- substitutional Cl on Ti sites at the (131) twin boundary in C54 TiSi2, 1.37 solute atoms per nm², with a the shortest axis and c the longest: RPBE (remark: not checked against measurements) most-stable-site segregation energy, bulk TiSi2 same-site reference, negative when bound -1.21 eV